We ran RPBE//rev-vdW-DF2 on the reaction O2* → 2 O* on Al-terminated RuAl(100) precovered with 16.7 O per nm² (1.07 nm² cell) (remark: the layer has a lower arrangement that the search missed; the barrier may be too high, as the path starts above the reactants' lowest state; the surface itself rearranges; counts from the reactant's rearranged layer; the top may be too high, as its layer is in a higher form than the reactant's; no saddle was found on the path; the clean surface's value is doubtful) and found that its energy of the proposed path's top less that on the clean surface, both relative to the gas is 1.67 eV.